Calculated properties

According to G0W0@ωB97X-D3(BJ)//ωB97X-D3(BJ), gaseous Hf(NMe2)2(OH)2 (name: bis(dimethylamido)dihydroxohafnium) (remark: not checked against measurements) has a binding energy of occupied level 1 (counted from the highest, with levels of like energy grouped) of 7.9 eV, a binding energy of occupied level 2 (counted from the highest, with levels of like energy grouped) of 8.4 eV, a binding energy of occupied level 3 (counted from the highest, with levels of like energy grouped) of 10.9 eV, a binding energy of occupied level 4 (counted from the highest, with levels of like energy grouped) of 11.1 eV, a binding energy of occupied level 5 (counted from the highest, with levels of like energy grouped) of 11.3 eV and a binding energy of occupied level 6 (counted from the highest, with levels of like energy grouped) of 11.7 eV. According to HSE06-D3(BJ)//r2SCAN+rVV10 with a ωB97M-V cluster correction, the etch step (*O)3Si(OH) + HF(g) → (*O)2SiF(OH) + *OH (HF breaking the Si-O back bond) on amorphous SiO2 terminated with free OH groups at 1.4 per nm² (at the Si that starts bonded to O at 1.62, O at 1.63, O at 1.65 and O at 1.66 Å, whose 1.66 Å bond breaks, 1.45 nm² cell) (remark: not checked against measurements; one patch of a glass that a learned potential made; one site of one small amorphous model; the surface is metastable, as it has a lower form) has an adsorption energy before reaction (negative if bound) of -0.40 eV. At the PBEsol ΔSCF on HSE06 geometries level, a Hf atom (bonded to 6 O at 1.93 to 2.52 Å; 2.4 Å from the defect's centre; 1.4 Å into the orthorhombic Hf0.5Zr0.5O2 from the interface) at an O vacancy (charge +2; 0.4 Å into the orthorhombic Hf0.5Zr0.5O2 from the interface) in a stack of orthorhombic Hf0.5Zr0.5O2(100) on amorphous SiO2 (remark: atoms' shifts narrowly missed their lab check; one small model of the interface; the alloy is an ordered stand-in; the frozen core made Hf's shifts 21% too large in test molecules; not converged with the cell's size) shows a core-level Hf 4f binding-energy shift (relative to the mean line inside the orthorhombic Hf0.5Zr0.5O2 without the defect) of 0.17 eV and an initial-state part of the Hf 4f shift (relative to the mean line inside the orthorhombic Hf0.5Zr0.5O2 without the defect) of 0.02 eV. At the HISS level, a Ge monovacancy in the vicinity of the Si0.5Ge0.5(001)/SiO2 interface with Si0.5Ge0.5 epitaxially strained to Si (6.2 Å into the Si0.5Ge0.5 from interface 2, at a site bonded to 2 Ge + 2 Si, Fermi level at the VBM of Si0.5Ge0.5, against Ge) (remark: one site in one model; not converged with the cell's size; not checked against measurements) shows a formation energy (charge +1) of 4.01 eV, a formation energy (charge -1) of 4.35 eV and a formation energy (charge -2) of 5.05 eV. According to r2SCAN with semicore states, an O atom (bonded to 2 In and 2 Ga at 1.85 to 2.25 Å) in amorphous InGaO_x (In/Ga = 1/2) (defect-free, quenched sample 4) (remark: such values missed their lab check; a learned potential made the glass) has a quadrupole coupling C_Q of ¹⁷O of 2.02 MHz. According to r²SCAN, Be diffusion via vacancies in Mo3Si (space group Pm-3n) (on Mo's site, paired with a vacancy of Mo) (remark: this method missed its lab check; an upper bound) has an activation energy of diffusion at a fixed vacancy concentration of 1.46 eV. At the HSE06 on r2SCAN geometries level, an O atom (bonded to 3 In and 1 Zn; 2.83 Å from the defect) at interstitial H (charge -1; as H on metal; nearest metals In at 1.8 Å, Zn at 2.7 Å, In at 2.9 Å, In at 3.3 Å and Ga at 3.3 Å) in amorphous phase of In-Ga-Zn-O with 10:1:1 cation stoichiometry (remark: such values missed their lab check; a learned potential made the glass; the structure isn't a minimum in HSE06; usually not the lowest form at this charge) shows a quadrupole coupling C_Q of ¹⁷O of 3.34 MHz. According to r²SCAN, a Ga atom (neighbours O at 1.80, 1.90 and 1.98 Å; nearest metal In at 2.99 Å; 1.69 Å from the defect) with the most spin in its sphere at an O vacancy with one H 3.4 Å away (charge 0; as H on metal; the missing O was bonded to 3 In and 1 Zn; the metals nearest to the vacant site are Ga at 1.7 Å, In at 1.8 Å, In at 2.3 Å, Zn at 2.9 Å and In at 3.6 Å) in amorphous In-Ga-Zn oxide (In:Ga:Zn = 2:1:1) (remark: a learned potential made the glass; this form is never the stable one in HSE06) has a net s spin on the atom (in its PAW sphere) of 0.120 electrons, a net p spin on the atom (in its PAW sphere) of 0.106 electrons and a net d spin on the atom (in its PAW sphere) of 0.002 electrons. According to r²SCAN, a N substitutional on O (N_O) in anatase TiO2 (space group I41/amd) (net spin 0 μB at charge +5 and 1 μB at charge +4) (remark: it has rearranged away from the named sites; one charge is never the lowest (negative U); from an extrapolated curve; such values missed their lab check) has a relaxation energy (charge +4, from the geometry of charge +5) of 1.23 eV and a Huang Rhys factor (charge +4, from the geometry of charge +5) of 24. According to RPBE on rescaled rev-vdW-DF2 geometries, outward hopping of atomic O at the Ru(0001) facet (the most weakly bound atom of an adsorbed layer of 15.7 O atoms/nm² (9 per cell), with the others left on the surface, from its most stable site up to 2.15 Å deep to that on the surface) (remark: not checked against measurements) has an overall barrier (without zero-point energy) of 2.37 eV. According to DD-PBE0 on HSE06 geometries, a Ti–Zr defect pair (Ti_Hf–Zr_Hf) in HfO2 (space group Pca21) (charge -1, spin 1/2, about C1 symmetry, nucleus: Zr with 7 O at 2.04 to 2.30 Å, part of the defect, 3.73 Å from the atom with the most spin) (remark: hardly checked against measurements for such a metal; the electron may be partly the host's own; the isotropic part lacks core polarization) has an axial ⁹¹Zr hyperfine coupling b (A∥ = a + 2b) of -0.20 MHz. According to PBEsol, a C–N defect pair (C_B–N_B) in h-BN (at the measured lattice, charge 0, C1 symmetry, local vibrational mode: the only one, mainly a stretch of N-C) (remark: may lie within the host's longitudinal optical band) has a harmonic wavenumber of 1571 cm-1. At the HSE06 on r2SCAN+rVV10 geometries level, Ga,V-codoped polar orthorhombic HfO2 (Pca2₁) with 9.38% Ga and 9.38% V on the cation sites (stress-free, one quasi-random Hf26Ga3V3O64 cell) (remark: not checked against measurements) shows a calculated band gap (counting any defect levels) of 3.2 eV. At the LDA level, Ca,Ta-codoped polar orthorhombic HfO2 (Pca2₁) with 6.25% Ca and 12.5% Ta on the cation sites (stress-free, one quasi-random Hf26Ta4Ca2O64 cell, single domain, axis 1 the long one and 3 along the polarization as counted from fluorite) (remark: not checked against measurements) shows an elastic constant C44 of 89 GPa, an elastic constant C55 of 91 GPa and an elastic constant C66 of 131 GPa. According to r²SCAN, Zn on Ga's site next to interstitial Li in zinc-blende GaAs (space group F-43m) (charge 0, C2v symmetry, atom: the defect's Li, with 4 As, 1 Zn and 5 Ga as neighbours) has an on-site force constant (stiffest axis, with all other atoms held) of 3.80 eV/Å², an on-site force constant (middle axis, with all other atoms held) of 3.34 eV/Å² and an on-site force constant (softest axis, with all other atoms held) of 3.05 eV/Å². At the HSE06 on r2SCAN geometries (VASP) level, Al on C's site at the intrinsic stacking fault on (111) in C (space group Fd-3m) (charge 0, with its carrier, as in a heavily doped crystal, relative to its site in the bulk) (remark: not checked against measurements; the cell has little or no gap) shows a site energy (0.3 Å from the fault's middle, in hexagonal stacking) of -0.680 eV and a site energy (1.8 Å from the fault's middle, in hexagonal stacking) of -0.249 eV. According to r²SCAN, S segregated to the coincidence interface between Ru(0001) and O-terminated alpha-quartz SiO2(0001) (one solute atom per 0.82 nm², matched at 13:4 surface cells, rotated by 13.9°, SiO2 strained by -0.9% and -0.9%) (remark: not checked against measurements; an idealized interface, with no sites tried inside the SiO2; the fracture surfaces are metastable; the bare oxygen-rich face may have a lower form) has a free-surface segregation energy from a substitutional site in bulk Ru (negative if bound) (solute on the Ru fracture surface) of -4.79 eV. At the r2SCAN+rVV10 level, a Cd substitutional on Ge (Cd_Ge) in ordered GeSe0.25S0.75 (space group P-1) (an ordered alloy, on the 2i site with 3 S neighbours at a mean 2.44 Å) shows a distance from the Cd atom to its nearest neighbour, S (charge 0) of 2.58 Å and a displacement of the Cd atom from the lattice site (charge 0) of 0.34 Å. According to r²SCAN, an Er substitutional on Si (Er_Si) in zircon-type ZrSiO4 (remark: this charge state isn't settled) has a distance from the Er atom to its nearest neighbour, O (charge -1) of 2.02 Å and a displacement of the Er atom from the lattice site (charge -1) of 0.59 Å. According to rev-vdW-DF2, Sn2 supported on 4H-SiC(0001) with one H bonded to every surface Si atom (lowest form found, unreacted with the surface) (remark: the same calculation in r2SCAN+rVV10 missed its lab check; the program warned about an electronic state) has a binding energy per atom against free atoms (positive if bound) of 1.48 eV. According to HSE06 on r2SCAN geometries, an H atom (of a hydroxyl; nearest O at 0.972 and 2.27 Å; its O has In at 2.22 Å (which has 6 O), In at 2.29 Å (5 O), In at 2.40 Å (6 O)) at interstitial H (charge -1; as a hydroxyl; nearest metals Zn at 2.6 Å, In at 2.6 Å, In at 2.7 Å, In at 2.8 Å and In at 2.8 Å) in amorphous InZnO_x (In/Zn = 5/1) (remark: such values missed their lab check, which had only other elements; a learned potential made the glass; it may ionize in a larger cell; metals trap two of the electrons, and in HSE06 such forms are almost never as stable as charge +1; includes a lasting rearrangement of the glass) has a quadrupole coupling C_Q of ²H of 0.280 MHz and a field-gradient asymmetry η of 0.02. At the RPBE on r2SCAN geometries level, a Cr interstitial (Cr_i) in TiC (space group Fm-3m) (remark: not checked against measurements) shows a solution energy (against bulk Cr) of 6.29 eV. At the PBEsol on r2SCAN geometries level, Os migration by the interstitial mechanism in Mo2N (space group I41/amd) (remark: not checked against measurements; the host's order may not be its lowest; the perfect host can distort, which makes this less sure; a lower, disordered structure isn't counted) shows a migration barrier (in all three dimensions) of 1.05 eV and a solution energy at the highest saddle (against bulk Os) of 7.54 eV. According to PBEsol with a finer k-mesh on r2SCAN+rVV10 geometries, a shorted capacitor of wurtzite Al0.67Sc0.33N (0001) between Mo(110) electrodes (8 cation planes thick, ordered alloy with zigzag chains of the rarer cation, bcc Mo strained to fit the film, abrupt single-domain model, with 1 N removed and 1 O added for each outermost cation at its top interface, polarized toward the top interface) (remark: the same calculation in HSE06 missed its lab check) has an electron barrier (interface that the polarization points away from) of 0.65 eV, an electron barrier (interface that the polarization points toward) of 0.66 eV, a hole barrier (interface that the polarization points away from) of 2.06 eV and a hole barrier (interface that the polarization points toward) of 2.05 eV. At the r2SCAN+rVV10 level, a surface O atom (bonded to 3 Al, and to Ta of the adsorbate; 0.2 Å above the adsorbate-free surface's top heavy atom) beside intact adsorbed Ta(NtBu)(NEt2)3 on clean (0001) face of Al2O3 in the alpha phase (coverage 0.73 per nm²) (remark: partly dissociated, with a bond stretched by over 18%) shows a shortest bond length O-Al of 1.81 Å, a longest bond length O-Al of 2.26 Å and a bond length O-Ta (to the adsorbate) of 2.18 Å. According to PBEsol on r2SCAN+rVV10 geometries, a free-standing (001) film of 6 cation layers cut from polar orthorhombic (Pca21) HfO2 (polar axis c, 1×2 cell, with 2 × (OH⁻ added on the positive face and H⁺ added on the negative face), doped with 1 Ta for Hf and 1 N for O per 52 Å² cell, dopants in the outermost cation layer at the polarization's negative face) (remark: not checked against measurements) has a solution energy (taking up monoclinic TaON and giving off monoclinic HfO2) of -0.530 eV per Ta. According to B3LYP-D4/C-PCM, the transition state in the aqueous cleavage of the B-O bond of B(OH)2-OSi(OH)3 (a cluster model of borosilicate glass) by water (no further explicit waters, etchant at 1 mol/L, direct path with no adduct; at this point: B-O forms, B-O breaks and H transfer) has a B-O distance (bond to the leaving group) of 2.151 Å, a magnitude of the imaginary frequency of 200 cm-1, a B-O distance (forming bond) of 1.419 Å and an angle between the forming bond and the bond to the leaving group of 98 degrees. At the harmonic transition-state theory on rev-vdW-DF2 level, the reaction Sc(Me-amd)Cp2* → Sc(cyclo[CCHCHCHCH])(Me-amd)(Cp)* + H* on Al/Sc-terminated Al3Sc(111) precovered with 10.3 Sc per nm² (2.03 nm² cell, Me-amd: N,N'-dimethylacetamidinate) (remark: this method missed its lab check on clean surfaces' barriers; the program warned about an electronic state; an adsorbate's ring lies on the surface, and has nearly left its metal; an adsorbed state may be short-lived; it may split as it lands; the barrier may be far too high, as the path may not begin at the reactant's lowest pose; the surface itself rearranges; the barrier may be far too high, as the top wasn't joined to the reactant; no saddle, as the path falls straight to the products; may be too fast, as any rise to the separated fragments isn't counted) shows a log10 of the forward rate constant in s⁻¹ (200 °C) of 9.9, a log10 of the forward rate constant in s⁻¹ (300 °C) of 10.2 and a log10 of the forward rate constant in s⁻¹ (400 °C) of 10.5. According to HSE06, an Al–N defect pair (Al_Si–N_Si) in c-Si (net spin 0 μB at charge 0 and 1 μB at charge -1) (remark: such values missed their lab check) has an emission width at 0 K (hole capture at charge -1) of 0.11 eV. At the r²SCAN level, Fe diffusion via vacancies in RuTi (space group Pm-3m) (on Ru's site, paired with a vacancy of Ru) shows a Bader charge of Fe (in the lowest state) of -1.23 e, a magnetic moment of Fe (in the lowest state) of 0.65 μB, a relaxation volume (in the lowest state) of -6.7 Å³, a shortest Fe-Ti distance (in the lowest state) of 2.61 Å and a shortest Fe-Ru distance (in the lowest state) of 3.04 Å. According to a mean-field microkinetic model on RPBE//rev-vdW-DF2 (worse than guessing on published processes), thermal atomic layer deposition of ZrSi2 on Si-terminated ZrSi2(021) (cell setting c < a < b) using ZrCl4 followed by SiHCl3 and then H2 (doses: 10 Pa for 2 s then 100 Pa for 10 s then 100 Pa for 10 s, with 5 s purges) (remark: this model missed its lab check; some by-products' volatility is assumed; saturation is unsure, as dense layers rebuild the surface; no growth of ZrSi2; that may be false, as this functional puts deposition too far uphill) has a net Si growth per cycle (100 °C) of 0.00 atoms/nm², a net Zr growth per cycle (100 °C) of 0.00 atoms/nm², a net Si growth per cycle (200 °C) of 0.00 atoms/nm², a net Zr growth per cycle (200 °C) of 0.00 atoms/nm², a net Si growth per cycle (300 °C) of 0.00 atoms/nm² and a net Zr growth per cycle (300 °C) of 0.00 atoms/nm². According to ωB97M-V with measured sublimation enthalpies, the reaction MoO2I2(g) + 4 CH3OH(g) → Mo(s) + 4 HCHO(g) + 2 H2(g) + I2(g) + 2 H2O(g) (remark: this method missed its lab check) has a reaction enthalpy at 298 K of 2.98 eV.